Computed values

At the DFT-PBEsol level, CeRhIn5 [P4/mmm, No. 123] ((001)-plane biaxial strain: -3.6%) shows a net magnetic moment μ of 0.11 μ_B/atom.
According to DFT-PBEsol, Ba2TiRuO6 [Pmm2, No. 25] (sheared by +1.5% between the [010] and [100] axes) has a net magnetic moment μ of 0.03 μ_B/atom.